Simulation summary

GaAl2N2P (#156), -2.25% uniaxial strain parallel to [11-20] by DFT (LDA) -> average volume per atom 13.2 A^3/atom